DFT results

We ran r2SCAN+rVV10 on amorphous Al39Si35B26 oxynitride with 50% N (remark: a learned potential made the glass) and found that its mass density ρ_m is 2.743 g/cm³, its E is 159 GPa, its average number of nearest neighbors per cation is 3.88, its average nearest-neighbor bond length is 1.714 Å and its formation energy relative to the pure elements is -1.96 eV atom⁻¹.